DFT results

formula  space group  case  method  remark  result
amorphous InGaZnO4 with an amorphous Al2O3 overlayer  -  O vacancy with added N (charge -1; 2.6 Å into the amorphous Al2O3 from the interface; nearest its centre are N at 0.0 Å, Al at 1.8 Å and Al at 1.9 Å) in a stack  PBEsol on HSE06 geometries  atoms' shifts narrowly missed their lab check; one small model of the interface; includes a wider rearrangement of the stack  defect-induced O 1s core-level binding energy shift (initial-state approximation, single atom at 2.8 Å from the defect centre, lower-valued of 2 groups there) -0.44 eV; defect-induced initial-state O 1s binding-energy shift for one atom 2.8 Å from the defect center (higher-valued of 2 site types at that distance) 0.11 eV; defect-induced O 1s core-level binding energy shift (initial-state approximation, single atom at 3.0 Å from the defect centre, lower-valued of 2 groups there) 0.02 eV; defect-induced initial-state O 1s binding-energy shift for one atom 3.0 Å from the defect center (higher-valued of 2 site types at that distance) 0.25 eV; defect-induced initial-state O 1s core-level shift for one atom 3.1 Å from the defect center -0.36 eV; change in O 1s binding energy on introducing the defect (initial-state model, 2-atom average for the lower-valued of 2 kinds of site 3.2 Å from the defect centre) 0.10 eV
beta-Si3N4  P63/m, no. 176  (Si_N + H_i) complex, charge -1, spin 1/2, on the N site with 3 Si at a mean 1.74 Å, about C1 symmetry, nucleus: H with 1 Si at 1.57 Å, part of the defect, 1.57 Å from the atom with the most spin  DD-PBE0 on HSE06 geometries  this charge is never the stable one  isotropic ¹H HFCC a_iso 346 MHz; electron–nuclear dipolar coupling A_dip of ¹H (A∥ = A_iso + 2A_dip) 1.09 MHz; Voronoi atomic spin population ρ 0.207 electrons
hydroxylated monoclinic HfO2(-111), with 2.3 terminal OH and 2.3 bridging OH per nm²  -  C atom (in C2H7N, which has no bond to the surface; bonded to 3 H and N; one of 2 alike) of reacted Hf(NMe2)4 (split into C6H18HfN3 (on Hf and O) and C2H7N (with H from the slab, with no bond to the surface)), coverage 0.76 per nm²  r2SCAN ΔSCF on r2SCAN+rVV10 geometries  not checked against measurements; other products may be lower  C 1s core-level shift with respect to C bound to 3 H and N in gas-phase Hf(NMe2)4 -0.07 eV; initial-state contribution to ΔCEBE(C 1s) w.r.t. C bonded to 3 H and N in an isolated Hf(NMe2)4 molecule 0.66 eV; electronic relaxation contribution to the carbon 1s core-electron binding energy shift relative to C bound to 3 H and N in gas-phase Hf[N(CH3)2]4 -0.73 eV
m-phase ZrO2 (P21/c) with a silicon content of 18.8% of all cations  -  stress-free, one quasi-random Zr26Si6O64 cell  r²SCAN  not checked against measurements; the monoclinic phase is strongly distorted; a more distorted form of the stress-free monoclinic phase is lower  mean optical dielectric constant 4.61
bare (0001) surface of α-Al2O3  -  surface Al atom (bonded to 3 O, and to N of the adsorbate; 0.4 Å above the adsorbate-free surface's top heavy atom) beside reacted SiH3(NiPr2) (split into C6H16NSi (on Al and O) and H (on Al)), coverage 0.73 per nm²  PBEsol ΔSCF on r2SCAN+rVV10 geometries  its lab check passed, but had no case like this; its calibration, in a metal, may not carry over; other products may be lower  Al 2p3/2 XPS binding energy referred to the vacuum level of the surface before adsorption and calibrated to a single measured peak 78.82 eV
elementary step MoI2* + * → MoI* + I* on Mo(111)  -  -  r2SCAN+rVV10//rev-vdW-DF2  this method puts whole depositions too far uphill  ΔE of reaction with adsorbates at infinite separation -0.02 eV
bare Ru(0001) surface  -  reaction Ru(chd)(CO)3 → C9H7O3Ru* + H* (by C-H scission; Ru(chd)(CO)3 = tricarbonyl(1,3-cyclohexadiene)ruthenium) at a full inhibitor layer of ethanol (bound by EtOH → C2H5O* + ½ H2; 5.7 per nm²), less one molecule per cell,, 1.57 nm² cell, gas at 10 Pa  transition-state theory on r2SCAN+rVV10  not checked against measurements; an unconfirmed saddle; the inhibitors move aside, over an unknown barrier; with estimated vibrations  Arrhenius activation energy Ea with the adsorbed state as initial state, T = 250 °C 0.46 eV; log₁₀ of the Arrhenius prefactor for the surface reaction starting from the adsorbed state, in s⁻¹, at 250 °C 10.2; common logarithm of the forward reaction rate coefficient (per second, from the adsorbed state) at 250 °C 5.8; log10(k_rev/s⁻¹) at 250 °C 3.7; lg of the reactive collision probability at the surface at 250 °C -6.8
a-InGaZnO (In:Ga:Zn = 3:1:2)  -  O atom (of a hydroxyl; neighbours In at 2.15 Å (which has 6 O), In at 2.17 Å (6 O), Zn at 2.25 Å (5 O); H at 0.970 Å; 0.97 Å from the defect) at interstitial H (charge -1; as a hydroxyl; nearest metals In at 2.6 Å, In at 2.6 Å, Ga at 2.7 Å, Zn at 2.8 Å and In at 3.1 Å)  r2SCAN ΔSCF  a learned potential made the glass; it may ionize in a larger cell; metals trap two of the electrons, and in HSE06 such forms are almost never as stable as charge +1; without the cell's charged background, about 0.2 eV higher per unit of positive charge  core-electron binding energy shift ΔCEBE of O 1s from the O mean in the defect-free film 1.52 eV
a-SiO2 with an OH site density of 4.1 sites/nm²  -  reaction O-[C4H12NSi]* + Hf(NMe2)4 → O-Hf(NMe2)3* + [C4H12NSi]NMe2 (Hf(NMe2)4 = tetrakis(dimethylamido)hafnium) at a full inhibitor layer of bis(dimethylamino)dimethylsilane (bound by SiMe2(NMe2)2 + H* → SiC4H12N* + C2H7N; 2.1 per nm²), less one molecule per cell,, 1.45 nm² cell, gas at 10 Pa  transition-state theory on rev-vdW-DF2//r2SCAN+rVV10  not checked against measurements; one patch of a glass that a learned potential made; the reference layer relaxed to a lower form; the slab has a lower form; with estimated vibrations  lg(r_net / s⁻¹) per site, competing pathways excluded, T = 150 °C -17.9; lg(r_net / s⁻¹) per site, competing pathways excluded, T = 250 °C -15.6; lg(r_net / s⁻¹) per site, competing pathways excluded, T = 350 °C -13.9
low-density a-InGaZnO4 (ρ = 5.24 g/cm³)  -  Zn atom (bonded to 4 O; 3.15 Å from the defect) at interstitial H (charge +1; as a hydroxyl; nearest metals Ga at 2.3 Å, Zn at 2.6 Å, In at 2.6 Å, Zn at 3.1 Å and Zn at 3.4 Å)  r²SCAN  such values missed their lab check; a learned potential made the glass  C_Q(⁶⁷Zn) -20.2 MHz; quadrupolar asymmetry parameter ηQ 0.34
yttrium-doped zinc blende Al0.83Sc0.17N, 2.08 at.% on the cation sublattice  -  stress-free, one quasi-random Al39Sc8YN48 cell  GGA-PBEsol  not checked against measurements  unit-cell parameter a 4.472 angstrom
2H-MoS2  P63/mmc  Sr on Mo's site  DD-RSH-CAM  not converged with the cell's size; a lower state may be missing  (−/0) level relative to the valence band maximum 0.10 eV; (−/0) level's depth below the conduction band minimum 1.37 eV